francium cerium selenide (FrCeSe2) [R-3m] by r²SCAN+rVV10 -> heat of formation -1.98 eV per atom
yttrium telluride (Y5Te2) [C2/c] by r²SCAN+rVV10 -> heat of formation -0.82 eV per atom
calcium indium ruthenium oxide (Ca2InRuO6) [C2/m] by DFT-r2SCAN -> heat of formation -2.20 eV per atom
K3Cu2RhCl9 [P-3m1] by DFT-r2SCAN -> heat of formation -1.36 eV per atom